DFT results

With SCAN+rVV10, we obtain for Y4CSn2 (I4/mmm) (remark: doubtful: it includes the strain energy of another functional's geometry) a formation energy from the elements of -0.87 eV atom⁻¹.
Calculations on InCu₆Y₆Ge₂ (#12) (at 5 gigapascals) with r2SCAN meta-GGA yield a cell parameter a of 8.109 Å, a b-axis length of 13.21 Å, a lattice parameter c of 5.406 Å, a density of 6.819 g/cc, a mean NN distance of 2.645 Å and a minimum first-shell distance around Ge of 2.630 Å.
Calculations on Al₃Co₆Y₂B (#187) (same cell size and shape as Y₂Ir₆Al₃B) with r2SCAN meta-GGA yield a density of states within about 0.4 eV of the Fermi energy of 0.542 states/eV per atom, a degree of spin polarisation around E_F of 0.00 % and a largest local magnetic moment (spin contribution) of 1.567 Bohr magnetons.
Calculations on Rh₃V₂ (#71) with PET-MAD-S 1.6 (machine-learned potential) yield a Voigt–Reuss–Hill shear modulus of 62.84 GPa, a VRH-averaged elastic modulus E of 171.4 GPa, a polycrystalline Poisson's ratio ν (Hill average) of 0.364, an isotropic aggregate V_P of 5.422 km/s, a v_t (polycrystal) of 2.509 km/s and a Θ_D (elastic) of 352.0 K.